[SevenNet-0 (machine-learned potential)] monoclinic NaAuS2O8 (space group P2_1/c), neutral vacant Na site (Va_Na), 48-atom host supercell, chemical potentials taken from the elemental phases: formation enthalpy = 4.95 eV
[PET-OMat-S (machine-learned potential)] CaCu2Al (space group R-3m), neutral Cu interstitial, 32-atom cell, from the pure elements: formation enthalpy = 0.55 eV
[GAM] monoclinic Ga6PAs2Sb3 (space group Cm), neutral P-on-Ga antisite defect (P_Ga) (next to 2 As and 2 Sb), 36-atom host supercell, chemical potentials taken from the elemental phases (remark: doubtful: it includes the strain energy of another functional's geometry): formation enthalpy = 2.09 eV
[DFT-r2SCAN] rhombohedral NaRhSe2 (space group R-3m), neutral Se-on-Rh antisite defect (Se_Rh), 28-atom host supercell, chemical potentials taken from the elemental phases: formation enthalpy = 2.67 eV
[PET-MAD-S 1.6 (machine-learned potential)] trigonal Sn2S3Te (space group P3m1), neutral vacant S site (Va_S) (site 4 of 6), 48-atom host supercell, chemical potentials taken from the elemental phases (remark: doubtful: it includes the strain energy of another functional's geometry): formation enthalpy = 1.91 eV
[DFT-r2SCAN] Ga3AlNP3 (space group P3m1), neutral Ga interstitial, 32-atom cell, from the pure elements: formation enthalpy = 2.08 eV
[WC] orthorhombic MgRh3B (space group Amm2), neutral B interstitial (B_i), 30-atom host supercell, chemical potentials taken from the elemental phases (remark: doubtful: it includes the strain energy of another functional's geometry): formation enthalpy = -0.14 eV
[r2SCAN+rVV10] tetragonal Mg2FeRh4Ge (space group P4/mmm), neutral Rh-on-Mg antisite defect (Rh_Mg) (site 2 of 2), 32-atom host supercell, chemical potentials taken from the elemental phases: formation enthalpy = 1.96 eV